First-principles data

Mo(N(CH3)2)4/purge/Si2Cl6/purge/H2/purge thermal ALD process for Mo3Si on Mo3Si(110) (Si termination), doses: 10 Pa for 2 s then 100 Pa for 10 s then 100 Pa for 10 s, with 5 s purges; a mean-field microkinetic model on optB88-vdW//rev-vdW-DF2 (worse than guessing on published processes) (remark: this model missed its lab check; growth from the precursor alone may be false; the model has no sink for the precursor's carbon, so any that stays limits growth; saturation is unsure, as dense layers rebuild the surface; self-limited growth; the precursor alone deposits more if its residues can form a compound; growth that counts as self-limited may still rise with the dose); net Mo gain per ALD cycle at a substrate temperature of 300 °C 8.0 atoms/nm²; net Si gain per ALD cycle at a substrate temperature of 300 °C 2.6 atoms/nm²
Mo deposition on an Mo(110) substrate by thermal ALD with sequential exposures to MoOF4 and then (CH3)3CNH2, doses: 10 Pa for 2 s then 100 Pa for 10 s, with 5 s purges; a mean-field microkinetic model on r2SCAN+rVV10//rev-vdW-DF2 (worse than guessing on published processes) (remark: this model missed its lab check; saturation is unsure, as dense layers rebuild the surface; no growth of Mo, with solid MoO2 favoured; that may be false, as this functional puts deposition too far uphill); net Mo gain per ALD cycle at a substrate temperature of 100 °C 0.00 atoms/nm²